{"formula": "β-Al₁.₂₅In₀.₅Ga₀.₂₅O₃–β-(Al₀.₂₅Ga₀.₇₅)₂O₃ heterointerface on a (2̄01) β-Al₁.₂₅In₀.₅Ga₀.₂₅O₃ substrate", "xc": "a dielectric-dependent hybrid + spin-orbit coupling", "barrier height for electrons going from β-Al1.25In0.5Ga0.25O3 to β-(Al0.25Ga0.75)2O3 [eV]": -0.347, "calculated band gap Eg of β-Al₁.₂₅In₀.₅Ga₀.₂₅O₃ [eV]": 5.589, "calculated band gap Eg of β-(Al0.25Ga0.75)2O3 [eV]": 5.281}
{"formula": "interstitial Cl at the Ge/Si₀.₂₅Ge₀.₇₅(001) interface", "case": "impurity sheet density 1.59×10¹⁴ cm⁻²", "xc": "HSE06", "remark": "another sort of site lies lower; the alloy is an ordered stand-in", "ΔE (interstitial in Si₀.₂₅Ge₀.₇₅ interior minus main interface site) [eV]": 0.03, "interfacial interstitial energy relative to the main interface site [eV]": 0.00, "energy difference, interstitial in the Ge interior minus principal interface site [eV]": 0.18}
{"formula": "tetragonal Ta₃B₂(111)/monoclinic HgCdO₂(111̄)", "xc": "r²SCAN+rVV10", "remark": "this method failed a lab check: work of separation", "ideal work of separation [J/m2]": 4.48}
{"formula": "Ru deposited on CdTe(110)", "xc": "r2SCAN", "interfacial energy per unit area (γ_int) [J/m2]": 1.84}
{"formula": "Li(110)/Zr-ended SrZrO₃(101)", "xc": "r²SCAN+rVV10", "remark": "this method failed a lab check: a work of adhesion's change between two substrates", "ideal work of separation [J/m2]": 1.13, "work of adhesion (lesser of the work of separation and twice the metal surface energy) [J/m2]": 1.10, "Young–Dupré contact angle [°]": 0}
{"formula": "Fm-3m CaF2(111) on P21/c La2SiO5(010)", "xc": "r²SCAN+rVV10", "ideal work of separation [J/m2]": 0.67, "closest atomic contact across the interface [Å]": 2.19, "interface dipole [eV]": -0.04}
{"formula": "V3Sb on AlGaN2(10-10)", "xc": "r2SCAN", "interfacial energy per unit area (γ_int) [J/m2]": 1.61}
{"formula": "hexagonal KSnAs(101̄0)/tetragonal Ca₄As₂O(101)", "xc": "r²SCAN+rVV10", "ideal work of separation [J/m2]": 0.87, "closest atomic contact across the interface [Å]": 2.68, "interface dipole [eV]": 0.49}
{"formula": "Na deposited on O-terminated diamond(110)", "xc": "r²SCAN with HSE06 band edges", "remark": "this method failed its lab check", "electron barrier height [eV]": 4.11, "hole barrier height [eV]": 1.19}
{"formula": "W(110)/ZrSiO₄(100)", "xc": "r²SCAN+rVV10 with HSE06 band edges", "electron barrier height [eV]": 1.92}
{"formula": "Sn_Ga at the Pd(001)/GaAs(001) interface", "case": "impurity sheet density 1.56×10¹⁴ cm⁻²", "xc": "r2SCAN", "remark": "a lone dopant may differ; an idealized interface; this method failed its lab check on Si and Ge", "electron Schottky barrier height [eV]": 0.56, "p-type SBH [eV]": 0.40}
{"formula": "Re(0001) on Ta2O5(110) (B-type pentoxide structure)", "xc": "r²SCAN+rVV10", "remark": "this method failed a lab check: a work of adhesion's change between two substrates", "ideal work of separation [J/m2]": 1.50, "work of adhesion (lesser of the work of separation and twice the metal surface energy) [J/m2]": 1.50, "Young–Dupré contact angle [°]": 122}